compound  system  functional  substitutional energy [eV]
η-carbide-type Ti4Cu2O  Cd replacing Cu, 1 in 8  DFT (PBEsol)  1.08